First-principles data

We ran r²SCAN on Sc4AsS3 [I4/mmm] and found that its mean atomic volume is 18 Å³/atom.
We ran HSE on ordered MgSi0.5Ge0.5P0.5Sb1.5 [P1] and found that its polycrystalline P-wave velocity is 4.599 km s⁻¹, its aggregate shear-wave velocity V_S is 2.479 km s⁻¹ and its Debye temperature Θ_D from the average sound velocity is 271.3 K.
When Hg7SeTe6 [R3m] is calculated with GGA-PBEsol, the formation enthalpy is -0.1 eV atom⁻¹.
When ordered Cs0.25Rb0.25K0.5I [P2/m] is calculated with r²SCAN, the frequency of the lowest Γ-point optical mode (negative values denote imaginary frequencies) is 25.44 cm^-1, the average high-frequency dielectric constant is 2.689 and the directionally averaged long-wavelength refractive index is 1.640.